Calculated properties

tetragonal CoNi$_9$Pd$_2$ in I4/mmm (I4/mmm order with 67% unlike pairs) was studied in MACE-MPA-0 (machine-learned potential), where its transverse wave speed c$_T$ in a polycrystalline solid equals 3.135 km/s and its Debye temperature derived from elastic moduli equals 458.5 K. Rb2PdO2 in Immm was studied in r2SCAN, where its transverse wave speed c$_T$ in a polycrystalline solid equals 2.132 km/s and its Debye temperature derived from elastic moduli equals 271.2 K. Within PET-OMAD-S (machine-learned potential), monoclinic CdCs$_4$MgSn$_2$ in Cm is found to have a transverse wave speed c$_T$ in a polycrystalline solid of 1.081 km/s and a Debye temperature derived from elastic moduli of 101.8 K. Within r2SCAN, monoclinic AlBGaP$_3$ in Cm (on the lattice of GaAlBAs3) is found to have a transverse wave speed c$_T$ in a polycrystalline solid of 4.599 km/s and a Debye temperature derived from elastic moduli of 557.1 K. Within LDA, cubic CoPt$_7$ in Fm$\bar{3}$m is found to have a transverse wave speed c$_T$ in a polycrystalline solid of 2.141 km/s and a Debye temperature derived from elastic moduli of 295.5 K. Within PBEsol, orthorhombic AuScSn in Pnma is found to have a transverse wave speed c$_T$ in a polycrystalline solid of 1.724 km/s and a Debye temperature derived from elastic moduli of 211.5 K. trigonal AuGa$_2$PdZr$_2$ in P3m1 (P3m1 order with 25% unlike pairs) was studied in PET-OMAD-S (machine-learned potential), where its transverse wave speed c$_T$ in a polycrystalline solid equals 1.949 km/s and its Debye temperature derived from elastic moduli equals 252.0 K. monoclinic Ca$_2$CoNi$_3$ in C2/m (on the lattice of Ca2CoPt3) was studied in PBEsol, where its transverse wave speed c$_T$ in a polycrystalline solid equals 2.402 km/s and its Debye temperature derived from elastic moduli equals 306.1 K. tetragonal Ca$_2$O$_4$V in I4/mmm was studied in PBEsol, where its transverse wave speed c$_T$ in a polycrystalline solid equals 4.667 km/s and its Debye temperature derived from elastic moduli equals 682.4 K. Mn4CuC2As in P-6m2 (on the lattice of Mn4AuC2As) was studied in r2SCAN, where its transverse wave speed c$_T$ in a polycrystalline solid equals 2.864 km/s and its Debye temperature derived from elastic moduli equals 416.4 K. Within r2SCAN, Rb2TlAs in Amm2 is found to have a transverse wave speed c$_T$ in a polycrystalline solid of 1.232 km/s and a Debye temperature derived from elastic moduli of 119.8 K. Within PBEsol, orthorhombic PtTa in Pmma is found to have a transverse wave speed c$_T$ in a polycrystalline solid of 2.491 km/s and a Debye temperature derived from elastic moduli of 329.3 K. Within MACE-MPA-0 (machine-learned potential), rhombohedral Au$_4$MgScZn$_2$ in R3m (R3m order with 75% unlike pairs) is found to have a transverse wave speed c$_T$ in a polycrystalline solid of 1.297 km/s and a Debye temperature derived from elastic moduli of 168.5 K. tetragonal NbSbTi in P4/nmm was studied in PBEsol, where its transverse wave speed c$_T$ in a polycrystalline solid equals 3.204 km/s and its Debye temperature derived from elastic moduli equals 403.8 K. MnNi4Ge6 in I-42m was studied in PBEsol, where its transverse wave speed c$_T$ in a polycrystalline solid equals 2.350 km/s and its Debye temperature derived from elastic moduli equals 321.5 K. Within PBEsol, tetragonal Gd$_2$InZn$_2$ in P4/mbm is found to have a transverse wave speed c$_T$ in a polycrystalline solid of 2.059 km/s and a Debye temperature derived from elastic moduli of 242.6 K. Fe2PtNiN in P4/mmm, #123 (at a pressure of 10 GPa) was studied in PBEsol, where its transverse wave speed c$_T$ in a polycrystalline solid equals 3.096 km/s and its Debye temperature derived from elastic moduli equals 472.2 K. Within r2SCAN, Sr2AuAsO6 in C2/m is found to have a transverse wave speed c$_T$ in a polycrystalline solid of 2.511 km/s and a Debye temperature derived from elastic moduli of 355.2 K. trigonal Al$_2$Fe$_9$In in P$\bar{3}$m1 was studied in PBEsol, where its transverse wave speed c$_T$ in a polycrystalline solid equals 2.775 km/s and its Debye temperature derived from elastic moduli equals 403.6 K. Within r2SCAN, Sc3Mn2Ag in P4/mmm (remark: doubtful: it relaxed to a cell whose proportions differ from the given one's by over 8%) is found to have a transverse wave speed c$_T$ in a polycrystalline solid of 2.482 km/s and a Debye temperature derived from elastic moduli of 306.6 K. Within PET-OMat-S (machine-learned potential), Ti2FeIr2CuGa2 in I222 is found to have a transverse wave speed c$_T$ in a polycrystalline solid of 2.366 km/s and a Debye temperature derived from elastic moduli of 329.3 K. orthorhombic O$_3$PbZn$_2$ in Immm was studied in HSEsol, where its transverse wave speed c$_T$ in a polycrystalline solid equals 2.491 km/s and its Debye temperature derived from elastic moduli equals 361.2 K. orthorhombic Nb$_3$W in Immm was studied in PBEsol, where its transverse wave speed c$_T$ in a polycrystalline solid equals 2.013 km/s and its Debye temperature derived from elastic moduli equals 263.9 K. tetragonal BFe$_5$Ge$_2$ in I4/mcm was studied in r2SCAN, where its transverse wave speed c$_T$ in a polycrystalline solid equals 2.896 km/s and its Debye temperature derived from elastic moduli equals 428.1 K. tetragonal N$_8$Ti$_3$Y$_5$ in I4/mmm (C2/m order with 58% unlike pairs) was studied in PBEsol, where its transverse wave speed c$_T$ in a polycrystalline solid equals 4.983 km/s and its Debye temperature derived from elastic moduli equals 709.3 K. Within r2SCAN, hexagonal AgCo$_4$Ni in P$\bar{6}$m2 is found to have a transverse wave speed c$_T$ in a polycrystalline solid of 2.850 km/s and a Debye temperature derived from elastic moduli of 416.7 K. trigonal LaMnO$_6$Sb in P312 was studied in r2SCAN+rVV10, where its transverse wave speed c$_T$ in a polycrystalline solid equals 3.246 km/s and its Debye temperature derived from elastic moduli equals 459.7 K. trigonal dimanganese nitride in P$\bar{3}$1m was studied in PBEsol, where its transverse wave speed c$_T$ in a polycrystalline solid equals 3.866 km/s and its Debye temperature derived from elastic moduli equals 612.1 K. tetragonal Mn$_4$Mo$_5$Nb in P4/mmm was studied in r2SCAN (remark: doubtful), where its transverse wave speed c$_T$ in a polycrystalline solid equals 2.415 km/s and its Debye temperature derived from elastic moduli equals 329.5 K. Within PBEsol, TiMnIrNi in P42/mmc (remark: doubtful: it relaxed to a cell whose proportions differ from the given one's by over 8%) is found to have a transverse wave speed c$_T$ in a polycrystalline solid of 2.998 km/s and a Debye temperature derived from elastic moduli of 427.0 K. monoclinic SSb$_2$Se$_2$ in Cc was studied in PBEsol, where its transverse wave speed c$_T$ in a polycrystalline solid equals 1.393 km/s and its Debye temperature derived from elastic moduli equals 149.6 K. Within MACE-MPA-0 (machine-learned potential), orthorhombic AlCu$_2$Se$_4$Tl in Aem2 is found to have a transverse wave speed c$_T$ in a polycrystalline solid of 1.712 km/s and a Debye temperature derived from elastic moduli of 197.3 K.